Computed values

Calculations on monoclinic BiYO4(11-1) (#13) with r²SCAN yield an ionization potential of 7.08 eV.
Calculations on the (010) surface of Sr2TaN3 (C2/c) with r2SCAN+rVV10 yield an ionization potential of 2.48 eV.
Calculations on monoclinic HfAgRbTe2S(10-1) (#11) with r²SCAN yield an ionization potential of 1.78 eV.
Calculations on tetragonal Ti4La2BaK2O13(001) (#139) with r²SCAN yield an ionization potential of 4.30 eV.
With r2SCAN+U+rVV10, we obtain for rhombohedral TaCuO3(0001) (#148) an ionization potential of 5.54 eV.
Calculations on the (121) surface of ScAlO3 perovskite (Pnma) with r²SCAN yield an ionization potential of 6.84 eV.
Calculations on hexagonal SnMg2Te3(0001) (#194) with r2SCAN+rVV10 yield an ionization potential of 4.04 eV.
With r²SCAN, we obtain for monoclinic LiSb3O8(111) (#14) an ionization potential of 7.56 eV.
With GGA-PBEsol, we obtain for the (010) surface of Bi2Al4O9 (Pbam) an ionization potential of 5.61 eV.
With r²SCAN, we obtain for the (011) surface of BiF3 (Pnma) an ionization potential of 7.46 eV.
Calculations on orthorhombic HfAc2S5(001) (#62) with r²SCAN yield an ionization potential of 6.22 eV.
Calculations on orthorhombic Ta2Ti3Sr2K2Cs2O14F2(100) (#42) with r2SCAN+rVV10 yield an ionization potential of 2.25 eV.
Calculations on the (110) surface of Sr4GeP4 (P-43n) with r²SCAN yield an ionization potential of 2.85 eV.
Calculations on the (110) surface of orthorhombic ZnGeN2 (Pna21) with r²SCAN yield an ionization potential of 5.08 eV.
With r²SCAN, we obtain for orthorhombic ThTeS(101) (#62) an ionization potential of 5.19 eV.
Calculations on cubic SiSe2(110) (#217) with r²SCAN yield an ionization potential of 6.20 eV.